{"compound": "NaTa3Ir3CuSn2Sb2", "space_group": "R3m", "system": "(11-20) surface", "method": "r2SCAN", "surface formation energy [J/m²]": 1.80}
{"compound": "AgCdGaTe3", "space_group": "Cm", "system": "temperature: 300", "method": "HSE06", "HSE06 κph(300 K) along the crystallographic c axis from the Peierls–Boltzmann equation [W/mK]": 2.18}
{"compound": "Ti7Cd3C4", "space_group": "R-3m", "method": "r2SCAN", "bulk modulus B [GPa]": 134}
{"compound": "ScCaAsF2", "space_group": "P3m1, no. 156", "method": "HSEsol", "average volume per atom [Å³/atom]": 16.5}
{"compound": "Sn2Ra3O5S2", "space_group": "I4/mmm, no. 139", "method": "r2SCAN+rVV10", "modulus of rigidity [GPa]": 46, "Young's modulus E [GPa]": 116}
{"compound": "RhCoSe3", "space_group": "R-3, no. 148", "method": "r2SCAN+rVV10", "calculated band gap [eV]": 0.00}
{"compound": "V2Mn5Co2Al3", "space_group": "Immm", "method": "r2SCAN", "net magnetic moment μ [Bohr magnetons per atom]": 0.15}
{"compound": "Co2V3PN", "space_group": "Fd-3m, no. 227", "method": "r2SCAN, harmonic", "lowest zone-centre optical mode frequency calculated with r2SCAN (negative if imaginary) [cm⁻¹]": 167, "largest vibrational wavenumber at the Brillouin-zone centre (r2SCAN, LO shift omitted) [cm⁻¹]": 605, "lowest phonon frequency at cell-doubling wave vectors from r2SCAN (negative values denote imaginary modes) [cm⁻¹]": 116, "frequency of the most unstable phonon mode from r2SCAN (negative, or 0 if all modes are stable) [cm⁻¹]": 0, "phonon cutoff frequency from r2SCAN [cm⁻¹]": 613, "phonon DOS centroid (r2SCAN) [cm⁻¹]": 305}
{"compound": "O'3-NaNiO2", "space_group": "C2/m", "system": "temperature: 300", "method": "Boltzmann equation in the hybrid HSE06", "phonon ⟨Γ/ω⟩ at 300 K (HSE06, BTE) [%]": 1.74, "fractional contribution of the wave-like channel to κph at T = 300 K (BTE, HSE06 force constants) [%]": 1.20}
{"compound": "Mg5In2Ga", "space_group": "I4/mcm", "system": "(321) surface", "method": "LDA", "WF [eV]": 3.97}
{"compound": "ordered In0.25Ga0.75S", "space_group": "Cmce, no. 64", "method": "r2SCAN+rVV10", "modulus of rigidity [GPa]": 20, "Young's modulus E [GPa]": 51}
{"compound": "SnGa2GeO7", "space_group": "P-1, no. 2", "method": "HSE06", "calculated smallest direct band-gap energy Eg,dir [eV]": 3.85, "density [g/cc]": 6.49, "decomposition energy (negative if stable) [meV per atom]": 58}